DFT results

dimerized Ge(100) (2×1) fully covered by OH/H pairs, one per dimer, with the OH groups in line along one side of the row, F atom (in F5W; bonded to W; accepting an H bond from O; one of 4 alike) of the adsorbed product of the step O-H* + WF6 → O-WF5* + HF, coverage 0.78 per nm² by r2SCAN ΔSCF on r2SCAN+rVV10 geometries (remark: not checked against measurements; the product may have lower forms) -> initial-state part of the F 1s shift (relative to F bonded to W in gaseous WF6) -1.32 eV
bare Si0.5Ge0.5(100), with buckled dimers (p(2×2)), F atom (bonded to Si of the surface) of reacted WF6 (split into F5W (on Ge and Si) and F (on Si)), coverage 0.82 per nm² by r2SCAN ΔSCF on r2SCAN+rVV10 geometries (remark: not checked against measurements; one random arrangement of the alloy; other products may be lower) -> initial-state part of the F 1s shift (relative to F bonded to W in gaseous WF6) -1.53 eV